Calculated properties

r2SCAN on r2SCAN+rVV10 geometries gives a surface Si atom (bonded to 3 Si, and to N of the adsorbate; 0.4 Å below the adsorbate-free surface's top heavy atom; one of 2 alike) beside intact adsorbed Hf(NEtMe)4 on clean Si(100)-p(2×2) with buckled dimers (adsorbate coverage of 0.42 per nm²) a net Bader charge of the silicon atom in the ground state of 0.41 e and a final-state Bader charge of Si, including the core-hole charge of -0.51 e.

r²SCAN gives Sc replacing Si adjacent to Cl replacing C in 4H-SiC in P63mc (4H polytype, +2 charge state, at the C site with 4 Si neighbors at 1.89 Å and the Si site with 4 C neighbors at 1.88–1.89 Å) a Bader charge of one Si atom 4.5 Å from the defect center of 2.74 e.

r2SCAN on r2SCAN+rVV10 geometries predicts that a surface Si atom (bonded to O, Si and Ge, and to O of the adsorbate; 1.4 Å below the adsorbate-free surface's top heavy atom) beside reacted hexafluoroacetylacetone (enol) (inserted into a surface Ge-Si bond) on Si0.5Ge0.5(100), with OH on each dimer's Si and H on its Ge, on alternate sides of the row (coverage 0.82 per nm²) (remark: one random arrangement of the alloy; other products may be lower) has a net Bader charge of the silicon atom in the ground state of 1.69 e and a final-state Bader charge of Si, including the core-hole charge of 1.10 e.